Pmmn TaNi3(001) on Pc Ag2ZnSiS4(010) by r2SCAN+rVV10 => shortest nearest-neighbour distance across the interface 2.18 angstrom, interfacial dipole 0.08 eV